Simulation summary

When a surface Hf atom (bonded to 6 O, and to Cl of the adsorbate; 1.3 Å below the adsorbate-free surface's top heavy atom; one of 4 alike) beside the adsorbed product of the step ZrCl4 → ZrCl3* + Cl* on clean (-111) face of HfO2 in the monoclinic phase (surface coverage 0.76 nm⁻²) is calculated with r2SCAN ΔSCF on r2SCAN+rVV10 geometries (remark: its lab check passed, but had no case like this; its calibration, in a metal, may not carry over; the product may have lower forms; less sure for a transition metal in a compound), the core-level Hf 4f7/2 binding energy (from the vacuum level of the adsorbate-free surface, calibrated to one measured line) is 21.74 eV.

When Nb diffusion along the Σ11 symmetric tilt grain boundary of fcc Rh with boundary plane (113) and tilt axis [1-10] is calculated with RPBE (remark: the same calculation in r2SCAN missed its lab check), the activation energy including any defect formation (along [1-10]) is 2.14 eV, the activation energy including any defect formation (along [33-2]) is 3.03 eV, the activation energy in the easiest direction minus the bulk's is -1.29 eV and the activation energy in the easiest direction minus the bulk's, plus the segregation energy is -1.32 eV.

When an O atom (bonded to 1 Ga and 3 Zn; 3.28 Å from the defect) at an O vacancy holding one H (charge +1; as H on metal; the missing O was bonded to 1 Ga and 2 Zn; nearest metals Zn at 1.7 Å, Zn at 2.0 Å, Ga at 2.9 Å, Ga at 3.0 Å and Ga at 3.4 Å) in a-GaZnO (Ga:Zn = 1:1) is calculated with HSE06 on r2SCAN geometries (remark: such values missed their lab check; a learned potential made the glass), the quadrupole coupling C_Q of ¹⁷O is -3.38 MHz.

When near-interfacial oxygen vacancy in the HfO2/Ge(001) system (3.5 Å into the amorphous HfO2 from interface 2, the lower (001) face of Ge against HfO2, at a site bonded to 3 Hf, Fermi level at the VBM of Ge, against O2 molecules) is calculated with HISS (remark: one site in one model; the defect moves or rebonds away from this site; not checked against measurements), the formation energy (charge 0) is 3.56 eV.